Computed values

According to r2SCAN+D3(BJ), monoclinic Zr2As3PS12 in Pm (sheared by +1.5% between the [001] and [010] axes) has a static k value of 10.6.

At the PBE+D3(BJ) level, trigonal Be3CS in P3m1 ((0001) biaxial strain, ε = -2.4%) shows a static k value of 15.1.

According to DFT-PBEsol, orthorhombic Hf2SnGeO8 in Cmmm ((001) biaxial strain, ε = +1%) has a static k value of 19.5.

At the DFT-PBEsol level, beta-Na3SbS4 shows a static k value of 12.9.

At the DFT (LDA) level, hexagonal AlInO3 (aluminum indium oxide) in P63/mmc shows a static k value of 10.2.

According to DFT-PBEsol, wurtzite AlP in P63mc (+1.12% shear strain between [11-20] and [0001]) has a static k value of 10.7. When unstrained AlP (F-43m) is measured, the static permittivity is 9.8 (300 K).

At the DFT-PBE level, cubic NaH (sodium hydride) in Fm-3m shows a static k value of 10.3.

According to DFT-PBE, trigonal BaCd2P2 (barium cadmium phosphide) in P-3m1 ((0001) biaxial strain, ε = +0.8%) (remark: doubtful) has a static k value of 24.7.